DFT results

Within rSCAN, trigonal CsKTeSe (P3m1, no. 156) is found to have a computed band gap of 0.91 eV.

Within r2SCAN, Pd5AuIn4 (P4/mmm) (+2% biaxial strain in the (100) plane) is found to have a computed band gap of 0.00 eV.

Within PBEsol, monoclinic TaNbW2Si4C8 (Cm, no. 8) is found to have a computed band gap of 0.00 eV.

orthorhombic MgNb2S4 (Pnnm, no. 58) was studied in SCAN, where its computed band gap equals 0.64 eV.

tetragonal Li2MnCl4 (I-4, no. 82) (up-up-down spin configuration) was studied in HSE06, where its computed band gap equals 5.96 eV.

Be2Zn3S5 (R3m) was studied in HSE06, where its computed band gap equals 3.88 eV.

rhombohedral K2MnGeF6 (R-3, no. 148) (-2% (0001) biaxial strain) was studied in evGW0@r2SCAN, where its computed band gap equals 5.60 eV.

trigonal Ti5Ag3Ga2 (P3m1, no. 156) was studied in rev-vdW-DF2, where its computed band gap equals 0.00 eV.

cubic CoNiSn (F-43m, no. 216) was studied in PBEsol+SOC (remark: not the ground state), where its computed band gap equals 0.00 eV.

Within HSE06, Pt5CuP (P4/mmm) (-1.5% biaxial strain in the (001) plane) is found to have a computed band gap of 0.00 eV.

trigonal LaBiAl2O6 (P-3m1, no. 164) was studied in WC, where its computed band gap equals 2.15 eV.

Within HSE06, rhombohedral InAl3BAs5 (R3m, no. 160) (+0.75% shear, axes [11-20] and [1-100]) is found to have a computed band gap of 0.25 eV.

Within PBEsol, Al3NAs2 (P3m1) (on the lattice of Ga3NAs2) is found to have a computed band gap of 0.00 eV.

Within BEEF-vdW, cubic Cu6GeWSe8 (F-43m, no. 216) (remark: doubtful: the gap is so narrow that the bands may be crossed or inverted) is found to have a computed band gap of 0.12 eV. Experiment gives Cu6GeWSe8 (hexagonal) a band gap of 1.59 eV (polycrystal).

Within mBJ, C10H12N4O5Te (P1) is found to have a computed band gap of 3.64 eV.

H-type lanthanum disilicate (P-1, no. 2) (under uniaxial strain of -0.75% in the [010] direction) was studied in DD-RSH-CAM, where its computed band gap equals 8.63 eV.